- HfSr$_2$Se$_4$ (Pbam): rev-vdW-DF2 (remark: doubtful: it includes the strain energy of another functional's geometry) enthalpy of formation -1.8 eV/atom
- PbMnTi (P6$_3$/mmc): DFT-r2SCAN (remark: doubtful) enthalpy of formation -0.1 eV/atom